At the r2SCAN+rVV10//rev-vdW-DF2 level, the reaction Ru(CH3C(O)CHC(CH2)O)(acac)2* → Ru(acac)2* + CH3C(O)CHC(CH2)O* on Ru(0001) (acac: acetylacetonate) (remark: the same calculation in rev-vdW-DF2 missed its lab check; close to its periodic image, so may depend on the cell's size; the barrier may be too low, as DFT didn't follow the whole path) shows an intrinsic activation energy of the surface step, from the adsorbed reactant of 0.82 eV.
At the r2SCAN+rVV10//rev-vdW-DF2 level, the decomposition of surface-bound MoOBr to surface-bound MoBr and oxygen adatom on Mo(321) (remark: the same calculation in rev-vdW-DF2 missed its lab check; the barrier may be far too high, as the path may not begin at the reactant's lowest pose) shows an intrinsic activation energy of the surface step, from the adsorbed reactant of 0.63 eV.